Computed values

* GeSb₂Te₄ (GST-124) (R3̄m): PBEsol (remark: doubtful) density of states within about 0.2 eV of the Fermi energy 0.326 states/eV per atom
* Mo₂C (molybdenum hemicarbide) (Pbcn), (010) facet, film 12.1 angstroms in thickness: PBEsol density of states within about 0.2 eV of the Fermi energy 0.656 states/eV per atom